Computed values

* V6MnFe (space group I4/mmm): r2SCAN+SOC orbital moments (spins along c, Mn) 0.008 μB, orbital moments (spins along c, Fe) 0.036 μB, orbital moments (spins along a, Mn) 0.008 μB, orbital moments (spins along a, Fe) 0.038 μB